DFT results

crystal & space group & system & functional & remark & result \\
\hline
a-InGaZnO4 with OH coverage of 6.9 nm⁻² & - & surface In atom (bonded to 4 O, and to 2 F of the adsorbate; 1.3 Å below the adsorbate-free surface's top heavy atom) beside intact adsorbed WF6, θ = 0.86 nm⁻² & HSE06 ΔSCF on r²SCAN+rVV10 geometries & its lab check passed, but had no case like this; one small patch, and a learned potential made the glass; the surface is metastable, as it has a lower form; a bond of the surface opens & In 3d5/2 core-level shift with respect to the substrate line 0.85 eV \\
alpha-quartz SiO2 & P3_221, trigonal & V_O–V_O, charge +1, spin 1/2, about C1 symmetry, nucleus: Si with 3 O at 1.62 to 1.64 Å and 1 Si at 2.41 Å, 2.41 Å from the atom with the most spin & DD-PBE0 on HSE06 geometries & this charge is never the stable one & Voronoi spin population of the atom 0.117 electrons \\